Relaxed structures from a DFT study of atomic H adsorbed on Al-terminated θ-CuAl2(001) precovered with 10.9 H per nm²

They can include metastable forms and reference structures, such as a clean host or a free molecule. Learned potentials proposed many of the starting structures, and made any amorphous part.

A slab (Al80Cu30H21), relaxed in rev-vdW-DF2 with the first 60 atoms held:
131
Lattice="13.5152 0 0 0 13.5152 0 0 0 22.5" pbc="T T F"
Al 2.275 0.068 6
Al 5.474 0.428 6
Al 13.447 2.275 6
Al 3.131 2.635 6
Al 7.681 2.771 6
Al 10.88 3.131 6
Al 5.338 4.978 6
Al 8.537 5.338 6
Al 13.087 5.474 6
Al 2.771 5.834 6
Al 10.744 7.681 6
Al 0.428 8.041 6
Al 4.978 8.177 6
Al 8.177 8.537 6
Al 2.635 10.384 6
Al 5.834 10.744 6
Al 10.384 10.88 6
Al 0.068 11.24 6
Al 8.041 13.087 6
Al 11.24 13.447 6
Cu 0 0 7.218
Cu 9.461 1.352 7.218
Cu 5.406 2.703 7.218
Cu 1.352 4.055 7.218
Cu 10.812 5.406 7.218
Cu 6.758 6.758 7.218
Cu 2.703 8.109 7.218
Cu 12.164 9.461 7.218
Cu 8.109 10.812 7.218
Cu 4.055 12.164 7.218
Al 3.987 0.924 8.435
Al 7.186 1.284 8.435
Al 11.736 1.419 8.435
Al 1.419 1.779 8.435
Al 9.393 3.627 8.435
Al 12.591 3.987 8.435
Al 3.627 4.122 8.435
Al 6.826 4.482 8.435
Al 1.284 6.33 8.435
Al 4.482 6.69 8.435
Al 9.033 6.826 8.435
Al 12.232 7.186 8.435
Al 6.69 9.033 8.435
Al 9.889 9.393 8.435
Al 0.924 9.529 8.435
Al 4.122 9.889 8.435
Al 12.096 11.736 8.435
Al 1.779 12.096 8.435
Al 6.33 12.232 8.435
Al 9.529 12.591 8.435
Cu 0 0 9.653
Cu 9.461 1.352 9.653
Cu 5.406 2.703 9.653
Cu 1.352 4.055 9.653
Cu 10.812 5.406 9.653
Cu 6.758 6.758 9.653
Cu 2.703 8.109 9.653
Cu 12.164 9.461 9.653
Cu 8.109 10.812 9.653
Cu 4.055 12.164 9.653
Al 5.572 0.416 10.736
Al 3.107 2.564 10.67
Al 10.981 3.113 10.714
Al 8.489 5.252 10.724
Al 2.872 5.832 10.745
Al 0.365 7.959 10.667
Al 8.262 8.523 10.718
Al 5.795 10.666 10.729
Al 0.152 11.213 10.74
Al 11.189 13.367 10.726
Al 2.248 0.065 10.809
Al 0.031 2.276 10.918
Al 7.65 2.723 10.884
Al 5.405 4.971 10.866
Al 13.043 5.434 10.885
Al 10.782 7.681 10.873
Al 4.952 8.131 10.882
Al 2.693 10.381 10.883
Al 10.343 10.836 10.869
Al 8.096 13.088 10.881
Cu 0.017 0.021 12.111
Cu 9.419 1.349 12.137
Cu 5.44 2.733 12.146
Cu 1.293 4.142 12.127
Cu 10.832 5.465 12.137
Cu 6.68 6.747 12.141
Cu 2.77 8.186 12.143
Cu 12.077 9.446 12.137
Cu 8.148 10.863 12.135
Cu 4.027 12.179 12.119
Al 3.846 1.029 12.821
Al 11.733 1.55 12.843
Al 1.152 6.534 12.81
Al 11.989 11.804 12.839
Al 9.334 3.714 12.853
Al 3.651 4.221 12.862
Al 8.973 6.93 12.859
Al 6.643 9.118 12.86
Al 0.851 9.542 12.877
Al 6.31 12.343 12.866
Al 1.812 12.135 13.162
Al 12.592 4.282 13.434
Al 7.243 1.566 13.475
H 2.042 3.644 13.454
Al 6.592 4.62 13.468
Al 4.517 6.976 13.482
Al 11.928 7.335 13.489
Al 9.905 9.679 13.472
Al 3.913 10.033 13.466
Al 9.281 12.737 13.472
H 2.743 1.498 14.027
H 12.036 2.688 14.025
H 8.227 4.179 14.022
H 3.862 5.409 14.014
H 0.06 6.886 14.022
H 9.28 8.097 14.021
H 5.538 9.584 14.034
H 1.152 10.764 14.031
H 10.932 12.311 14.028
H 6.59 13.514 14.025
Al 1.075 0.989 14.082
H 1.779 12.982 14.673
H 12.891 4.753 14.936
H 7.386 2.109 14.975
H 6.049 4.81 14.964
H 4.669 7.508 14.984
H 11.434 7.516 15.001
H 10.07 10.218 14.971
H 3.359 10.278 14.953
H 8.759 12.929 14.974
H 0.492 1.722 15.364

A slab (Al80Cu30H21), relaxed in rev-vdW-DF2 with the first 60 atoms held:
131
Lattice="13.5152 0 0 0 13.5152 0 0 0 22.5" pbc="T T F"
Al 2.275 0.068 6
Al 5.474 0.428 6
Al 13.447 2.275 6
Al 3.131 2.635 6
Al 7.681 2.771 6
Al 10.88 3.131 6
Al 5.338 4.978 6
Al 8.537 5.338 6
Al 13.087 5.474 6
Al 2.771 5.834 6
Al 10.744 7.681 6
Al 0.428 8.041 6
Al 4.978 8.177 6
Al 8.177 8.537 6
Al 2.635 10.384 6
Al 5.834 10.744 6
Al 10.384 10.88 6
Al 0.068 11.24 6
Al 8.041 13.087 6
Al 11.24 13.447 6
Cu 0 0 7.218
Cu 9.461 1.352 7.218
Cu 5.406 2.703 7.218
Cu 1.352 4.055 7.218
Cu 10.812 5.406 7.218
Cu 6.758 6.758 7.218
Cu 2.703 8.109 7.218
Cu 12.164 9.461 7.218
Cu 8.109 10.812 7.218
Cu 4.055 12.164 7.218
Al 3.987 0.924 8.435
Al 7.186 1.284 8.435
Al 11.736 1.419 8.435
Al 1.419 1.779 8.435
Al 9.393 3.627 8.435
Al 12.591 3.987 8.435
Al 3.627 4.122 8.435
Al 6.826 4.482 8.435
Al 1.284 6.33 8.435
Al 4.482 6.69 8.435
Al 9.033 6.826 8.435
Al 12.232 7.186 8.435
Al 6.69 9.033 8.435
Al 9.889 9.393 8.435
Al 0.924 9.529 8.435
Al 4.122 9.889 8.435
Al 12.096 11.736 8.435
Al 1.779 12.096 8.435
Al 6.33 12.232 8.435
Al 9.529 12.591 8.435
Cu 0 0 9.653
Cu 9.461 1.352 9.653
Cu 5.406 2.703 9.653
Cu 1.352 4.055 9.653
Cu 10.812 5.406 9.653
Cu 6.758 6.758 9.653
Cu 2.703 8.109 9.653
Cu 12.164 9.461 9.653
Cu 8.109 10.812 9.653
Cu 4.055 12.164 9.653
Al 5.567 0.418 10.71
Al 10.967 3.118 10.728
Al 8.486 5.252 10.718
Al 0.385 7.952 10.731
Al 8.266 8.52 10.724
Al 5.785 10.652 10.719
Al 0.158 11.234 10.73
Al 11.197 13.369 10.727
Al 2.266 0.102 10.841
Al 2.851 5.807 10.764
Al 0.001 2.283 10.882
Al 3.137 2.712 10.889
Al 7.631 2.718 10.896
Al 5.368 4.971 10.892
Al 13.067 5.415 10.9
Al 10.804 7.678 10.883
Al 4.938 8.103 10.882
Al 2.682 10.38 10.871
Al 10.352 10.833 10.884
Al 8.101 13.086 10.88
Cu 0.042 0.045 12.122
Cu 9.397 1.355 12.143
Cu 10.86 5.449 12.142
Cu 6.702 6.756 12.127
Cu 2.743 8.158 12.133
Cu 12.102 9.458 12.136
Cu 8.152 10.865 12.138
Cu 3.988 12.141 12.123
Cu 5.411 2.761 12.162
Cu 1.342 4.05 12.166
Al 3.953 0.945 12.864
Al 11.704 1.525 12.859
Al 9.317 3.727 12.862
Al 1.248 6.409 12.885
Al 9 6.917 12.863
Al 6.636 9.127 12.855
Al 0.881 9.618 12.866
Al 12.037 11.825 12.861
Al 6.29 12.335 12.854
Al 7.219 1.585 13.487
Al 1.149 1.885 13.485
Al 3.507 3.861 13.49
Al 12.655 4.274 13.485
Al 6.54 4.636 13.455
Al 4.557 7.014 13.491
Al 11.996 7.327 13.471
Al 9.927 9.675 13.478
Al 3.871 10.025 13.476
Al 1.811 12.372 13.459
Al 9.277 12.74 13.48
H 3.865 5.499 13.675
H 2.765 1.342 13.975
H 11.988 2.705 14.011
H 8.18 4.191 14.009
H 0.122 6.895 14.027
H 9.285 8.098 14.016
H 5.519 9.589 14.013
H 1.188 10.787 14.015
H 10.923 12.294 14.019
H 6.586 13.513 14.009
H 5.964 4.853 14.934
H 0.598 2.076 14.973
H 7.37 2.114 14.99
H 3.32 3.414 15.013
H 12.797 4.815 14.984
H 4.688 7.539 14.996
H 11.458 7.534 14.964
H 3.353 10.231 14.975
H 10.086 10.216 14.975
H 1.945 12.877 14.973
H 8.748 12.927 14.978

A slab (Al80Cu30H21), relaxed in rev-vdW-DF2 with the first 60 atoms held:
131
Lattice="13.5152 0 0 0 13.5152 0 0 0 22.5" pbc="T T F"
Al 2.275 0.068 6
Al 5.474 0.428 6
Al 13.447 2.275 6
Al 3.131 2.635 6
Al 7.681 2.771 6
Al 10.88 3.131 6
Al 5.338 4.978 6
Al 8.537 5.338 6
Al 13.087 5.474 6
Al 2.771 5.834 6
Al 10.744 7.681 6
Al 0.428 8.041 6
Al 4.978 8.177 6
Al 8.177 8.537 6
Al 2.635 10.384 6
Al 5.834 10.744 6
Al 10.384 10.88 6
Al 0.068 11.24 6
Al 8.041 13.087 6
Al 11.24 13.447 6
Cu 0 0 7.218
Cu 9.461 1.352 7.218
Cu 5.406 2.703 7.218
Cu 1.352 4.055 7.218
Cu 10.812 5.406 7.218
Cu 6.758 6.758 7.218
Cu 2.703 8.109 7.218
Cu 12.164 9.461 7.218
Cu 8.109 10.812 7.218
Cu 4.055 12.164 7.218
Al 3.987 0.924 8.435
Al 7.186 1.284 8.435
Al 11.736 1.419 8.435
Al 1.419 1.779 8.435
Al 9.393 3.627 8.435
Al 12.591 3.987 8.435
Al 3.627 4.122 8.435
Al 6.826 4.482 8.435
Al 1.284 6.33 8.435
Al 4.482 6.69 8.435
Al 9.033 6.826 8.435
Al 12.232 7.186 8.435
Al 6.69 9.033 8.435
Al 9.889 9.393 8.435
Al 0.924 9.529 8.435
Al 4.122 9.889 8.435
Al 12.096 11.736 8.435
Al 1.779 12.096 8.435
Al 6.33 12.232 8.435
Al 9.529 12.591 8.435
Cu 0 0 9.653
Cu 9.461 1.352 9.653
Cu 5.406 2.703 9.653
Cu 1.352 4.055 9.653
Cu 10.812 5.406 9.653
Cu 6.758 6.758 9.653
Cu 2.703 8.109 9.653
Cu 12.164 9.461 9.653
Cu 8.109 10.812 9.653
Cu 4.055 12.164 9.653
Al 5.607 0.395 10.73
Al 3.087 2.546 10.724
Al 8.493 5.275 10.721
Al 2.863 5.82 10.727
Al 0.385 7.959 10.714
Al 8.258 8.516 10.714
Al 5.794 10.655 10.729
Al 0.169 11.223 10.714
Al 10.981 3.113 10.765
Al 11.215 13.445 10.8
Al 2.25 0.014 10.893
Al 13.493 2.276 10.89
Al 7.665 2.738 10.873
Al 5.396 4.973 10.879
Al 13.055 5.414 10.877
Al 10.801 7.688 10.873
Al 4.948 8.12 10.877
Al 2.705 10.386 10.889
Al 10.348 10.869 10.865
Al 8.185 13.061 10.967
Cu 0.047 0.048 12.148
Cu 9.458 1.406 12.133
Cu 5.453 2.746 12.13
Cu 1.3 4.062 12.133
Cu 10.87 5.487 12.137
Cu 6.697 6.738 12.143
Cu 2.752 8.165 12.137
Cu 12.091 9.47 12.138
Cu 8.116 10.784 12.079
Cu 4.037 12.16 12.147
Al 12.03 11.814 12.841
Al 3.944 1.006 12.859
Al 9.335 3.772 12.853
Al 3.599 4.216 12.862
Al 1.225 6.439 12.853
Al 9 6.94 12.863
Al 6.635 9.095 12.877
Al 0.884 9.634 12.856
Al 6.369 12.31 12.887
Al 11.77 1.44 13.119
Al 7.221 1.556 13.425
Al 1.202 1.937 13.45
Al 12.669 4.342 13.491
Al 6.578 4.608 13.481
Al 4.521 6.97 13.475
Al 11.971 7.364 13.495
Al 9.875 9.742 13.494
Al 3.875 10.032 13.485
Al 1.844 12.382 13.481
H 2.823 1.479 14.023
H 11.925 2.871 13.958
H 8.229 4.188 14.032
H 3.892 5.39 14.018
H 0.112 6.917 14.004
H 9.333 8.101 14.007
H 5.509 9.569 14.021
H 1.191 10.807 14.011
H 10.807 12.078 13.97
H 6.656 13.491 14.041
Al 9.773 13.462 14.069
H 11.237 0.746 14.635
H 0.588 2.12 14.922
H 7.426 2.109 14.919
H 6.056 4.802 14.982
H 12.852 4.88 14.987
H 4.677 7.501 14.977
H 11.479 7.537 15.006
H 3.344 10.225 14.983
H 10.021 10.176 15.025
H 1.981 12.921 14.982
H 8.856 13.136 15.321

A slab (Al80Cu30H21), relaxed in rev-vdW-DF2 with the first 60 atoms held:
131
Lattice="13.5152 0 0 0 13.5152 0 0 0 22.5" pbc="T T F"
Al 2.275 0.068 6
Al 5.474 0.428 6
Al 13.447 2.275 6
Al 3.131 2.635 6
Al 7.681 2.771 6
Al 10.88 3.131 6
Al 5.338 4.978 6
Al 8.537 5.338 6
Al 13.087 5.474 6
Al 2.771 5.834 6
Al 10.744 7.681 6
Al 0.428 8.041 6
Al 4.978 8.177 6
Al 8.177 8.537 6
Al 2.635 10.384 6
Al 5.834 10.744 6
Al 10.384 10.88 6
Al 0.068 11.24 6
Al 8.041 13.087 6
Al 11.24 13.447 6
Cu 0 0 7.218
Cu 9.461 1.352 7.218
Cu 5.406 2.703 7.218
Cu 1.352 4.055 7.218
Cu 10.812 5.406 7.218
Cu 6.758 6.758 7.218
Cu 2.703 8.109 7.218
Cu 12.164 9.461 7.218
Cu 8.109 10.812 7.218
Cu 4.055 12.164 7.218
Al 3.987 0.924 8.435
Al 7.186 1.284 8.435
Al 11.736 1.419 8.435
Al 1.419 1.779 8.435
Al 9.393 3.627 8.435
Al 12.591 3.987 8.435
Al 3.627 4.122 8.435
Al 6.826 4.482 8.435
Al 1.284 6.33 8.435
Al 4.482 6.69 8.435
Al 9.033 6.826 8.435
Al 12.232 7.186 8.435
Al 6.69 9.033 8.435
Al 9.889 9.393 8.435
Al 0.924 9.529 8.435
Al 4.122 9.889 8.435
Al 12.096 11.736 8.435
Al 1.779 12.096 8.435
Al 6.33 12.232 8.435
Al 9.529 12.591 8.435
Cu 0 0 9.653
Cu 9.461 1.352 9.653
Cu 5.406 2.703 9.653
Cu 1.352 4.055 9.653
Cu 10.812 5.406 9.653
Cu 6.758 6.758 9.653
Cu 2.703 8.109 9.653
Cu 12.164 9.461 9.653
Cu 8.109 10.812 9.653
Cu 4.055 12.164 9.653
Al 5.572 0.418 10.72
Al 3.085 2.553 10.724
Al 2.872 5.821 10.719
Al 0.386 7.959 10.722
Al 8.274 8.52 10.73
Al 5.794 10.674 10.735
Al 0.159 11.227 10.727
Al 11.192 13.365 10.709
Al 13.422 2.302 10.838
Al 8.512 5.259 10.764
Al 2.251 0.023 10.88
Al 7.674 2.741 10.892
Al 10.812 3.177 10.893
Al 5.422 4.971 10.881
Al 13.04 5.422 10.882
Al 10.806 7.664 10.899
Al 4.95 8.135 10.877
Al 2.695 10.383 10.886
Al 10.354 10.828 10.88
Al 8.111 13.1 10.894
Cu 0.064 0.04 12.126
Cu 5.45 2.756 12.125
Cu 1.292 4.044 12.119
Cu 6.697 6.76 12.135
Cu 2.745 8.158 12.136
Cu 12.104 9.453 12.14
Cu 8.152 10.873 12.142
Cu 4.007 12.159 12.139
Cu 9.419 1.382 12.162
Cu 10.826 5.42 12.168
Al 3.946 1.009 12.86
Al 11.742 1.457 12.866
Al 3.587 4.224 12.854
Al 1.226 6.413 12.853
Al 8.991 6.91 12.887
Al 6.64 9.125 12.863
Al 0.887 9.63 12.863
Al 12.033 11.83 12.852
Al 6.303 12.359 12.869
Al 7.243 1.613 13.456
Al 1.189 1.917 13.46
Al 9.684 3.571 13.491
Al 12.675 4.269 13.488
Al 6.529 4.628 13.493
Al 4.517 6.978 13.472
Al 11.974 7.32 13.485
Al 9.926 9.676 13.473
Al 3.878 10.028 13.479
Al 1.837 12.38 13.475
Al 9.276 12.75 13.491
H 8.153 4.25 13.675
H 6.606 0.038 14.011
H 2.836 1.477 14.015
H 12.133 2.651 13.972
H 3.881 5.397 14.013
H 0.112 6.897 14.006
H 9.283 8.103 14.026
H 5.521 9.585 14.019
H 1.188 10.806 14.016
H 10.924 12.298 14.016
H 7.413 2.198 14.938
H 0.702 2.117 14.972
H 10.15 3.45 15.014
H 6.03 4.829 14.998
H 12.861 4.82 14.976
H 4.677 7.513 14.972
H 11.454 7.518 14.985
H 3.352 10.234 14.976
H 10.089 10.223 14.968
H 1.979 12.928 14.971
H 8.757 12.94 14.992
